Simulation summary

bare Ru(0001) versus amorphous SiO2 with 4.1 OH per nm², initial uptake of bis(cyclopentadienyl)ruthenium after the inhibitor aniline (100 Pa; a full layer wherever it stays), precursor at 10 Pa by transition-state theory on optB88-vdW//r2SCAN+rVV10 (no better than guessing on published processes) (remark: r2SCAN+rVV10 missed its lab check on sticking probabilities; first steps on ideal surfaces, not a film's selectivity; one patch of a glass that a learned potential made; the slab has a lower form; this approach missed its lab check on selectivity; uptake on Ru(0001) may be too high) => log10[uptake rate on Ru(0001) / uptake rate on SiO2] at 150 °C 14.4, log10[uptake rate on Ru(0001) / uptake rate on SiO2] at 250 °C 11.2, log10[uptake rate on Ru(0001) / uptake rate on SiO2] at 350 °C 8.8